Calculated properties

## gas-phase ligand-exchange TS for RhCl₃ + In(CH₃)₃ → Rh(CH₃)Cl₂ + In(CH₃)₂Cl, along the singlet reaction coordinate
ωB97X-D3(BJ) results
d(Rh–Cl) of the breaking bond: 2.26 Å
Mayer bond order for the Rh-Cl bond being cleaved: 0.85
d(In–C) of the breaking bond: 2.59 Å
Mayer bond order for the In-C bond being cleaved: 0.19
Rh-C distance (forming bond): 2.09 Å
Mayer bond order of the incipient Rh···C bond: 0.89